Calculated properties

formula	space group	case	theory	remark	result
(10-10) rhombohedral AlInAg2Sc4 surface	R-3m	7.0 Å film	DFT-HSE06	-	density of electronic states g(E) within roughly 0.2 eV on either side of the Fermi level 0.664 states/eV per atom
(101) tetragonal Pd2Ti3 surface	P4/mmm	11.2 Å film	DFT-r2SCAN	doubtful	calculated bandgap energy 0.00 eV